Task: estimate the DFT-r2SCAN result for In$_2$AsP (Cm).
Answer: crystallographic density D$_x$ 5.142 g/cm3, average nearest-neighbour interatomic distance 2.582 Å, cell parameter a 15.73 Å, unit-cell edge length b 4.241 Å, unit cell dimension c 7.340 Å and conventional-cell β 117.8 °

Q: What does DFT-PBEsol give for La$_2$AsSe (P4/mmm)?
A: The softest optical mode frequency at q = 0 (negative if unstable) is 75.77 cm-1, the phonon-limited in-plane resistivity ρ$_{ab}$ at 300 K is 19.69 μΩ-cm, the c-axis ρ$_e$-ph at 300 K is 19.09 μΩ-cm, the electron-phonon coupling constant λ is 0.236 and the electronic mean free path ℓ at 300 K is 10.54 nm.

Q: What does DFT-PBEsol give for half-Heusler TaIrGe ((110) in-plane biaxial strain of +1%)?
A: The strain-induced change in total energy is 3.716 meV/atom and the average in-plane stress (σ$_{xx}$ + σ$_{yy}$)/2 (tensile > 0) is 3.313 GPa.

Q: What does DFT-r2SCAN give for ScBiS$_2$ (P1)?
A: The ΔH$_f$ is -1.4 eV/atom.

Q: What does EAM (force field) give for ZrAu$_4$ (I4/m)?
A: The volume per atom is 19 Å³/atom.

Task: estimate the DFT-PBEsol result for Ta$_4$TiCN$_4$ (P3m1).
Answer: average DOS within approximately ±0.2 eV of the Fermi level 0.382 states/eV per atom, near-E$_F$ spin polarization 4.33 %, Hill-averaged shear modulus G$_H$ 202.1 GPa, E$_{VRH}$ 502.9 GPa, elastic modulus C$_{11}$ 613.8 GPa and elastic modulus C$_{12}$ 196.0 GPa

Q: What does DFT (LDA) give for Ru$_2$CuAl (Pmmm)?
A: The ΔH$_f$ is 0.0 eV/atom.

Task: estimate the r2SCAN+rVV10+SOC result for Ag2CdGeCl6 (R3).
Answer: ΔH$_f$ -0.9 eV/atom